We ran r²SCAN+SOC on the (0001) surface of Sc4HfAl2 (space group R-3m) (14.5 Å film) and found that its calculated energy gap is 0.0 eV. When a (100) slab of Sr2CuO2ClBr (space group I4mm, #107) (5.9-Å-thick slab) is calculated with HSE06, the calculated energy gap is 0.0 eV.